Mn13Fe11O32 (P-1, #2) / r2SCAN+U / magnetization M 0.1 μB per atom
Zr4MoZn3 (Cmmm, #65) / DFT (r2SCAN) / magnetization M 0.0 μB per atom
Fe8Zn (I4/mmm, #139) / DFT (r2SCAN) / magnetization M 2.3 μB per atom
Cd2MnTeO6 (P2_1/c, #14) / hybrid DFT (HSE06) / magnetization M 0.0 μB per atom
chalcopyrite BeSnP2 / r2SCAN+rVV10 / magnetization M 0.0 μB per atom
RaAg2S2 (I4_1/amd, #141) / DFT (r2SCAN) / magnetization M 0.0 μB per atom
Ni3Ti-type HfPd3 / DFT (r2SCAN) / magnetization M 0.0 μB per atom
Ag2AlBO4 (I-4, #82) / hybrid DFT (HSE06) / magnetization M 0.0 μB per atom
InGa3N4 (P-43m) / r2SCANh / magnetization M 0.0 μB per atom
SmAg2Si2 (I4/mmm) / DFT (r2SCAN) (remark: 4f moments left out) / magnetization M 0.0 μB per atom
ErNiAl (P-62m) / DFT (r2SCAN) (remark: 4f moments left out) / magnetization M 0.0 μB per atom; vs expt.: saturation moment per atom 2.47 μB (Fe2P type, extrapolated from fields up to 20 kOe)
Ti2VO5 (C2/c, #15) / r2SCAN+U / magnetization M 0.0 μB per atom
PbPd2O4 (I4_1/a, #88) / DFT (r2SCAN) / magnetization M 0.0 μB per atom
Ag2SnTe2S (Cmc2_1, #36) / r2SCAN+rVV10 / magnetization M 0.0 μB per atom
Ba15PbZr12Ti4O48 (R3m, #160) / r2SCANh / magnetization M 0.0 μB per atom
Sr16Sc15InO40 (Cm, #8) / DFT (r2SCAN) / magnetization M 0.0 μB per atom
Zr4CN3 (Pm-3m, #221) / DFT (r2SCAN) / magnetization M 0.0 μB per atom
Ba24Bi15O60(NO4) (R3m) / DFT (r2SCAN) / magnetization M 0.0 μB per atom
Ba2HfO4 (I4/mmm) / hybrid DFT (HSE06) / magnetization M 0.0 μB per atom
Tb4RuGa12 (Im-3m) / DFT (r2SCAN) (remark: 4f moments left out) / magnetization M 0.0 μB per atom
CaNiBN (P4/nmm, #129) / DFT (r2SCAN) / magnetization M 0.0 μB per atom
Sn4SI6 (C2/m, #12) / r2SCAN+rVV10 / magnetization M 0.0 μB per atom
Y2Ti2O5S2 (I4/mmm, #139) / DFT (r2SCAN) / magnetization M 0.0 μB per atom
TiNb2C2 (C2/c, #15) / DFT (PBEsol) / magnetization M 0.0 μB per atom
HfTa3C4 (R-3m, #166) / DFT (r2SCAN) / magnetization M 0.0 μB per atom
ScNi12B6 (Cmc21) / DFT (r2SCAN) / magnetization M 0.0 μB per atom
Bi3In5O12 (Ia-3d, #230) / DFT (r2SCAN) / magnetization M 0.0 μB per atom
Y4BeI5 (C2/m, #12) / r2SCAN+rVV10 / magnetization M 0.0 μB per atom
AcVO4 (P21/c) / r2SCAN+U / magnetization M 0.0 μB per atom
Sc5Se5S2 (C2/m, #12) / DFT (r2SCAN) / magnetization M 0.0 μB per atom
scrutinyite (PbO2) / DFT (r2SCAN) / magnetization M 0.0 μB per atom
Y4BiTe3 (I4/mmm, #139) / r2SCAN+rVV10 / magnetization M 0.0 μB per atom